First-principles data

## CaScAu2 (space group Fm-3m)
PBEsol results
magnetic moment: 0.0 μB per atom

## IrZnIn2 (space group P42/mnm)
r²SCAN results
magnetic moment: 0.0 μB per atom

## ZrNb3O (space group P4/nmm)
r²SCAN results
magnetic moment: 0.0 μB per atom

## Ti3AlN (space group Cmcm)
r²SCAN results
magnetic moment: 0.0 μB per atom

## LiIn2GeSb (space group R3m)
r2SCAN+rVV10 results
magnetic moment: 0.0 μB per atom

## ScZr4Os5 (space group P4/m)
r²SCAN results
magnetic moment: 0.0 μB per atom

## Ca4MgS5 (space group Immm)
r²SCAN results
magnetic moment: 0.0 μB per atom

## ordered In0.5Al0.5S (space group Cc)
r2SCAN+rVV10 results
magnetic moment: 0.0 μB per atom

## Zn4Si8O17(BO3)2 (space group P1)
r²SCAN results
magnetic moment: 0.0 μB per atom

## MgNiZn2Ge (space group P4/nmm)
PBEsol results
magnetic moment: 0.0 μB per atom

## Ga2SnTe4 (space group I4)
r2SCAN+rVV10 results
magnetic moment: 0.0 μB per atom

## Ti3Cr4C7 (space group R-3m)
PBEsol results
magnetic moment: 0.0 μB per atom

## Y2BiGaO5 (space group P-6m2)
r²SCAN results
magnetic moment: 0.0 μB per atom

## Os8Ga4Sn3Ge6 (space group C2/c)
r²SCAN results
magnetic moment: 0.0 μB per atom

## Sc4Si7 (space group P-6m2)
r²SCAN results
magnetic moment: 0.0 μB per atom

## Cs4PbFeO6 (space group Amm2)
r2SCAN+U results
magnetic moment: 0.0 μB per atom

## KInSb4 (space group C2)
r2SCAN+rVV10 results
magnetic moment: 0.0 μB per atom

## KAlSnSb2 (space group P3m1)
r2SCAN+rVV10 results
magnetic moment: 0.0 μB per atom

## titanium monoantimonide (space group P63/mmc)
r²SCAN results
magnetic moment: 0.0 μB per atom

## LiMn3Te4 (space group P-43m)
r²SCAN results
magnetic moment: 1.8 μB per atom

## SrHfZr2N4 (space group R3m)
r²SCAN results
magnetic moment: 0.0 μB per atom

## Sn4As3 (space group R-3m)
r²SCAN results
magnetic moment: 0.0 μB per atom

## ScNb3O6 (space group R-3c)
r2SCANh results
magnetic moment: 0.0 μB per atom

## ordered Mg0.5Cd0.5O (space group R-3m)
r2SCANh results
magnetic moment: 0.0 μB per atom